* 2H-SiC [P63mc], started as wurtzite: GGA-PBE total-energy difference E − E_Pmma -771.8 meV/atom